{"formula": "SiS2", "sg": "P-3m1", "case": "on the lattice of SiSe2", "xc": "r²SCAN+D3(BJ)", "nearest-neighbor distance averaged over all atoms [angstrom]": 2.375, "average S-site bond length (3 nearest neighbors) [angstrom]": 2.375}
{"formula": "PtN2", "sg": "Pa-3", "case": "-1.6% biaxial strain in the (001) plane", "xc": "PBEsol", "volume [Å^3/atom]": 8.9}
{"formula": "Ga2Al3P5", "sg": "Cm", "xc": "N12", "threshold energy for strong absorption (10 per micrometer) [eV]": 3.140, "reflectance (589 nm) [%]": 28.95, "index of refraction at 589 nm": 3.330, "imaginary refractive index (589 nm)": 0.000, "index of refraction at 193 nm": 1.303, "imaginary refractive index (193 nm)": 2.819}
{"formula": "Fe3Co3Pd2", "sg": "P4mm", "xc": "MACE-MPA-0 (machine-learned potential)", "GH [GPa]": 66.77, "Young's modulus (Voigt–Reuss–Hill average) [GPa]": 176.8, "elastic tensor component C11 [GPa]": 236.5, "elastic tensor component C12 [GPa]": 113.1, "elastic tensor component C13 [GPa]": 151.9, "elastic tensor component C33 [GPa]": 200.3}
{"formula": "CdGa4S7", "sg": "C2/c", "xc": "r2SCAN", "E_form [eV atom⁻¹]": -0.78}
{"formula": "C8H14O6Se2", "sg": "P-1", "case": "on the lattice of C8H14O6S2", "xc": "B3LYP+SOC", "computed Eg^dir [eV]": 6.246}
{"formula": "CaN6", "sg": "Fddd", "case": "-3.6% biaxial strain in the (100) plane, other dimensions held", "xc": "LMBJ", "remark": "doubtful", "directionally averaged hole effective mass (harmonic mean) [m0]": 4.629}
{"formula": "Pt3TeSe3S2", "sg": "Cm", "case": "-3% biaxial strain in the (010) plane", "xc": "PBEsol", "lattice parameter a [angstrom]": 11.61, "cell length b [angstrom]": 3.794, "cell parameter along the c axis [angstrom]": 8.015, "calculated density [g/cm3]": 9.591, "nearest-neighbor distance averaged over all atoms [angstrom]": 2.443, "minimum distance from Pt to its nearest neighbors [angstrom]": 2.373}
{"formula": "HgP2", "sg": "P63/mmc", "case": "+3% biaxial strain in the (0001) plane, other dimensions held", "xc": "HSE06+D3", "remark": "doubtful: two programs disagree under rev-vdW-DF2", "strain energy [meV per atom]": 16.02}
{"formula": "BaSr2Ag4", "sg": "Immm", "xc": "r²SCAN+SOC", "computed bandgap energy [eV]": 0.00}
{"formula": "Pt3SSe5", "sg": "P31m", "case": "+1.5% uniaxial strain along [11-20]", "xc": "CHGNet 0.3.0+D3(BJ) (machine-learned potential)", "remark": "doubtful: it relaxed to a cell whose proportions differ from the given one's by over 8%", "strain energy [meV per atom]": 0.651, "uniaxial stress (tension positive) [GPa]": 0.803}
{"formula": "Rh4Ni3", "sg": "Cm", "case": "at 5 GPa", "xc": "r2SCAN", "longest center-to-vertex distance in the Ni coordination polyhedron [angstrom]": 2.676, "volumetric change [%]": -1.997}
{"formula": "C4H12F2CuN20", "sg": "P4nc", "xc": "rVV10", "elastic tensor component C44 [GPa]": 17.53, "maximum local spin moment [Bohr magnetons]": 0.652, "νH": 0.268}
{"formula": "Mg2TaN3", "sg": "C2/c", "case": "+1.5% uniaxial strain along [010], other dimensions held", "xc": "HSE06", "computed bandgap energy [eV]": 2.67}
{"formula": "PbCdSe2", "sg": "P4/mmm", "xc": "PET-OMat-S (machine-learned potential)", "elastic tensor component C44 [GPa]": 16.88, "νH": 0.278, "longitudinal wave speed cL in a polycrystal [km s⁻¹]": 3.335, "transverse sound velocity vt of the polycrystalline aggregate [km s⁻¹]": 1.851, "Debye temperature (elastic) [K]": 204.5}
{"formula": "VP4", "sg": "C2/c", "xc": "SCAN", "density of states N(E) averaged over approximately EF ± 0.2 eV [states/eV per atom]": 0.455}